Q: What does r2SCAN+rVV10 shifted to the HSE06 gap give for DyNa2KCl6 (space group No. 146) (remark: 4f levels left out)?
A: The threshold energy for direct absorption of 1 per micrometer is 6.97 eV, the theoretical offset of the absorption onset above the band gap is 0.01 eV, the threshold energy for direct absorption of 10 per micrometer is 7.03 eV, the direct contribution to the absorption coefficient at 589 nm is 0.00 per μm and the η_max of an ideal 0.5 μm thick solar cell (direct transitions only) is 0.0 %.

Task: estimate the r2SCAN shifted to the HSE06 gap result for CdBa3Ge2O8 (space group No. 164).
Answer: threshold energy for direct absorption of 1 per micrometer 5.07 eV, theoretical offset of the absorption onset above the band gap 0.21 eV, threshold energy for direct absorption of 10 per micrometer 5.78 eV, direct contribution to the absorption coefficient at 589 nm 0.00 per μm and η_max of an ideal 0.5 μm thick solar cell (direct transitions only) 0.0 %

Q: What does r2SCAN+U shifted to the HSE06 gap give for Fe2Ta2O7 (space group C2/m)?
A: The threshold energy for direct absorption of 1 per micrometer is 3.22 eV, the theoretical offset of the absorption onset above the band gap is 0.21 eV, the threshold energy for direct absorption of 10 per micrometer is 4.84 eV, the direct contribution to the absorption coefficient at 589 nm is 0.00 per μm and the η_max of an ideal 0.5 μm thick solar cell (direct transitions only) is 2.3 %.

Task: estimate the r2SCAN+rVV10 shifted to the HSE06 gap result for C12H12I3N2Sb (space group No. 2).
Answer: threshold energy for direct absorption of 1 per micrometer 3.04 eV, theoretical offset of the absorption onset above the band gap 0.12 eV, threshold energy for direct absorption of 10 per micrometer 3.13 eV, direct contribution to the absorption coefficient at 589 nm 0.00 per μm and η_max of an ideal 0.5 μm thick solar cell (direct transitions only) 4.2 %

Task: estimate the r2SCAN shifted to the HSE06 gap result for MgNa4Si2Se6 (space group No. 5).
Answer: threshold energy for direct absorption of 1 per micrometer 3.78 eV, theoretical offset of the absorption onset above the band gap 0.02 eV, threshold energy for direct absorption of 10 per micrometer 4.10 eV, direct contribution to the absorption coefficient at 589 nm 0.00 per μm and η_max of an ideal 0.5 μm thick solar cell (direct transitions only) 0.3 %

Q: What does r2SCAN+U+rVV10 shifted to the HSE06 gap give for MnBr2·4H2O (space group No. 14)?
A: The threshold energy for direct absorption of 1 per micrometer is 5.57 eV, the theoretical offset of the absorption onset above the band gap is 0.61 eV, the threshold energy for direct absorption of 10 per micrometer is 6.31 eV, the direct contribution to the absorption coefficient at 589 nm is 0.00 per μm and the η_max of an ideal 0.5 μm thick solar cell (direct transitions only) is 0.0 %.

Task: estimate the r2SCAN shifted to the HSE06 gap result for Cr2GaNa3S6 (space group No. 12).
Answer: threshold energy for direct absorption of 1 per micrometer 2.99 eV, theoretical offset of the absorption onset above the band gap 0.14 eV, threshold energy for direct absorption of 10 per micrometer 3.12 eV, direct contribution to the absorption coefficient at 589 nm 0.00 per μm and η_max of an ideal 0.5 μm thick solar cell (direct transitions only) 4.5 %

Q: What does r2SCAN+rVV10 shifted to the HSE06 gap give for (N2H5)2(C2N8) (space group No. 2)?
A: The threshold energy for direct absorption of 1 per micrometer is 5.50 eV, the theoretical offset of the absorption onset above the band gap is 0.00 eV, the threshold energy for direct absorption of 10 per micrometer is 5.57 eV, the direct contribution to the absorption coefficient at 589 nm is 0.00 per μm and the η_max of an ideal 0.5 μm thick solar cell (direct transitions only) is 0.0 %.